Compound & System & Method & Remark & Result \\
\hline
amorphous SiO$_2$ with 4.1 OH/nm² & reaction O-H* + Mo(MeCp)(CO)2(NO) → O-Mo(CO)2(NO)* + MeCpH (Mo(MeCp)(CO)2(NO) = dicarbonyl(methylcyclopentadienyl)(nitrosyl)molybdenum) at a full inhibitor layer of (dimethylamino)trimethylsilane (bound by SiMe3(NMe2) + H* → SiC3H9* + C2H7N; 2.8 per nm²), less one molecule per cell,, 1.45 nm² cell, gas at 10 Pa & transition-state theory on rev-vdW-DF2//r2SCAN+rVV10 & not checked against measurements; from a constrained structure, not a true saddle; one patch of a glass that a learned potential made; the slab has a lower form; with estimated vibrations & Arrhenius activation energy for reaction from the adsorbed state (250 °C) 1.34 eV; log10 of the rate constant from the adsorbed state in s⁻¹ at 250 °C -0.1; log10 of the reactive uptake coefficient at 250 °C -12.7 \\
bare W(110) & reaction Si(OH)(OtBu)3 → Si(OH)(OtBu)2* + OtBu* (Si(OH)(OtBu)3 = tris(tert-butoxy)(hydroxy)silane) at a full inhibitor layer of butanethiol (bound by BuSH → C4H9S* + ½ H2; 6.1 per nm²), less one molecule per cell,, 1.48 nm² cell, gas at 10 Pa & transition-state theory on r2SCAN+rVV10 & not checked against measurements; a surface atom is drawn up, over an unknown barrier; from a constrained structure, not a true saddle; the final products' energy is unknown; the reference layer relaxed to a lower form; with estimated vibrations & log10 of the net rate per site in s⁻¹ at 150 °C, for this reaction in the absence of competing ones -81.6; log10 of the net rate per site in s⁻¹ at 250 °C, for this reaction in the absence of competing ones -66.8; log10 of the net rate per site in s⁻¹ at 350 °C, for this reaction in the absence of competing ones -56.8 \\
bare Ru(0001) surface & reaction HfCp(NMe2)3 → Hf(C5H5)(NMe2)2* + NMe2* (HfCp(NMe2)3 = (cyclopentadienyl)tris(dimethylamido)hafnium) at a full inhibitor layer of butyl(dimethylamino)dimethylsilane (bound by SiMe2(nBu)(NMe2) → SiC8H20N* + ½ H2; 1.9 per nm²), 1.57 nm² cell, gas at 10 Pa & transition-state theory on optB88-vdW//r2SCAN+rVV10 & not checked against measurements; the inhibitors move aside, over an unknown barrier; with estimated vibrations & log10 of the rate constant from the adsorbed state in s⁻¹ at 250 °C -15.7 \\
clean TiN(100) & reaction MoCl5 → MoCl4* + Cl* at a full inhibitor layer of imidazole (bound by imidazole → C3H3N2* + ½ H2; 3.9 per nm²), 1.78 nm² cell & optB88-vdW//r2SCAN+rVV10 & not checked against measurements; other bonds change too & adsorbed-product state energy with respect to the isolated reactants -2.12 eV \\
hydroxylated monoclinic HfO$_2$($\bar{1}$11) slab with a terminal OH density of 2.3 nm⁻² and a bridging OH density of 2.3 nm⁻² & reaction Ru(tmm)(CO)3 → RuC7H6O3* (in which the surface's O-H bond parts; Ru(tmm)(CO)3 = tricarbonyl(trimethylenemethane)ruthenium), 1.31 nm² cell, gas at 10 Pa & transition-state theory on optB88-vdW//r2SCAN+rVV10 & r2SCAN+rVV10 missed its lab check on sticking probabilities; the product can fall back, so it assumes a further step that takes 1 s & log10 of the net rate per site in s⁻¹ at 150 °C, for this reaction in the absence of competing ones -6.8; log10 of the net rate per site in s⁻¹ at 250 °C, for this reaction in the absence of competing ones -8.4; log10 of the net rate per site in s⁻¹ at 350 °C, for this reaction in the absence of competing ones -9.5; log10 of the net rate per site in s⁻¹ at 450 °C, for this reaction in the absence of competing ones -10.2 \\